DFT results

* W2Ru3Al3 intermetallic (P-6m2, No. 187): PBEsol (remark: doubtful) density of states within about 0.2 eV of the Fermi level 0.645 states/eV per atom
* Nb2CSb MAX phase: SCAN density of states within about 0.2 eV of the Fermi level 0.527 states/eV per atom